When a neutral Zr monovacancy (VZr) in HfZrC₂ in R-3m (periodic cell with 28 atoms) is calculated with r2SCAN, the D(E) averaged from about 0.4 eV below to about 0.4 eV above EF is 0.290 states/eV per atom.
When Cu substituting for Ni (next to 4 Fe, 2 Ni, 3 Pd and 3 Pt) in Fe3Pt2Pd3Ni4 in P2/m (12.5% Cu) is calculated with r2SCAN, the D(E) averaged from about 0.4 eV below to about 0.4 eV above EF is 0.627 states/eV per atom, the electron spin polarization in an energy window around EF is -52.72 %, the total spin magnetic moment of the cell is 29.23 μ_B and the highest spin moment of any atom is 3.405 μ_B.
When stage-1 LiC₆ is calculated with PBEsol, the D(E) averaged from about 0.4 eV below to about 0.4 eV above EF is 0.163 states/eV per atom.
We ran PBEsol on the neutral H interstitial (Hᵢ) in AlSb in P1 (periodic cell with 30 atoms) and found that its D(E) averaged from about 0.4 eV below to about 0.4 eV above EF is 0.429 states/eV per atom.
We ran rVV10 on LiFe₂ZnAs₂ in Pmma and found that its D(E) averaged from about 0.4 eV below to about 0.4 eV above EF is 0.583 states/eV per atom.
When a neutral Nb-on-Ta antisite defect (Nb_Ta) in VTaNbC₃ in P-1 (periodic cell with 24 atoms) is calculated with r2SCAN, the D(E) averaged from about 0.4 eV below to about 0.4 eV above EF is 0.382 states/eV per atom.
We ran PBEsol on a Sb substitutional on Si (SbSi) in Nb₄C₃Si in P6₃/mmc (25% Sb doping) and found that its D(E) averaged from about 0.4 eV below to about 0.4 eV above EF is 0.438 states/eV per atom.
We ran PBE on Hf₃MoW₂C₃N₃ in P31m and found that its D(E) averaged from about 0.4 eV below to about 0.4 eV above EF is 0.364 states/eV per atom.
When TaW₂N₃ in P31c is calculated with r2SCAN, the D(E) averaged from about 0.4 eV below to about 0.4 eV above EF is 0.440 states/eV per atom.
We ran r2SCAN on RhCo₃ in P-6m2 and found that its D(E) averaged from about 0.4 eV below to about 0.4 eV above EF is 0.878 states/eV per atom, its electron spin polarization in an energy window around EF is -59.10 % and its highest spin moment of any atom is 1.978 μ_B.
We ran PBEsol on CoSnO3 in R-3 and found that its D(E) averaged from about 0.4 eV below to about 0.4 eV above EF is 0.547 states/eV per atom, its electron spin polarization in an energy window around EF is -98.43 % and its highest spin moment of any atom is 2.586 μ_B.
We ran r²SCAN+SOC on a neutral Li self-interstitial (Liᵢ) in Li₆AgZn in R-3m (periodic cell with 32 atoms) and found that its D(E) averaged from about 0.4 eV below to about 0.4 eV above EF is 0.371 states/eV per atom.
We ran PBEsol on a neutral W-on-Nb antisite defect (WNb) in Nb₃WC₄ in Pm-3m (periodic cell with 32 atoms) and found that its D(E) averaged from about 0.4 eV below to about 0.4 eV above EF is 0.407 states/eV per atom.
When a Zn substitutional on Al (ZnAl) in RhCuAl₂ in P4/mmm (1 of 16 replaced) is calculated with PBEsol, the D(E) averaged from about 0.4 eV below to about 0.4 eV above EF is 0.317 states/eV per atom.
When a neutral Fe-on-Co antisite defect (FeCo) (14-fold site) in Fe₂Co₃ in I4/mmm (periodic cell with 25 atoms) is calculated with PBE, the D(E) averaged from about 0.4 eV below to about 0.4 eV above EF is 0.777 states/eV per atom, the electron spin polarization in an energy window around EF is -58.38 %, the total spin magnetic moment of the cell is 53.37 μ_B and the highest spin moment of any atom is 2.725 μ_B.
When a neutral C monovacancy (v_C) (next to 4 Ta and 2 V) in VTaC₂ in P4/mmm (periodic cell with 32 atoms) is calculated with PBEsol, the D(E) averaged from about 0.4 eV below to about 0.4 eV above EF is 0.553 states/eV per atom.